Calculated properties

At the HSE06 on r²SCAN geometries level, an O atom (bonded to 2 In, 1 Ga and 1 Zn; 3.61 Å from the defect) at interstitial H (charge -1; as a hydroxyl; nearest metals Zn at 2.3 Å, Ga at 2.3 Å, In at 2.6 Å, Ga at 2.7 Å and Ga at 3.2 Å) in am-InGaZnO4 (remark: such values missed their lab check; a learned potential made the glass; it may ionize in a larger cell; metals trap two of the electrons, and in HSE06 such forms are almost never as stable as charge +1; includes a lasting rearrangement of the glass) shows a quadrupole coupling C_Q of ¹⁷O of -2.62 MHz.